First-principles data

In3GaP3Sb [Cm, no. 8]
functional: PET-OMAD-S (machine-learned potential)
bulk modulus B0: 59 GPa

Pd5PbP [P4/mmm, no. 123]
functional: PET-OMAD-S (machine-learned potential)
bulk modulus B0: 158 GPa

B3AlNP3 [Amm2, no. 38]
functional: PBEsol
bulk modulus B0: 162 GPa

In2Ga2Al3Sb7 [R3m, no. 160]
functional: PET-MAD-S 1.6 (machine-learned potential)
bulk modulus B0: 47 GPa

Ni3Cd [I4/mmm, no. 139], lattice parameters set to Ni3Ga values
functional: PBEsol
bulk modulus B0: 304 GPa

RhPd7 [Fm-3m, no. 225]
functional: SG4
bulk modulus B0: 216 GPa

Hf3Sn [P63/mmc, no. 194]
functional: MACE-MPA-0 (machine-learned potential)
remark: doubtful: the cell is unstable against strain in DFT
bulk modulus B0: 114 GPa

CdGeP2 chalcopyrite
functional: MACE-MPA-0 (machine-learned potential)
bulk modulus B0: 66 GPa

Co3PtNi2 [I41/amd, no. 141]
functional: EAM (force field)
bulk modulus B0: 189 GPa

Ba2SrIn3Si3H3 [R3, no. 146]
functional: MACE-MPA-0 (machine-learned potential)
bulk modulus B0: 45 GPa

AgCuZnSiS4 [I-4]
functional: PET-OMAD-S+D3(BJ) (machine-learned potential)
bulk modulus B0: 88 GPa

Li3AgLu4S8 [P-3m1, no. 164]
functional: PET-OMat-S (machine-learned potential)
bulk modulus B0: 53 GPa